Calculated properties

| formula | symmetry | functional | density of states within about 0.4 eV of the Fermi level [states/eV per atom] |
|---|---|---|---|
| TaNbAu₃ | #63 | LDA (VWN) | 0.708 |